Calculated properties

formula  symmetry  theory  remark  top optical phonon [cm⁻¹]
SrZrIrAl  F-43m  WC  without LO-TO splitting  262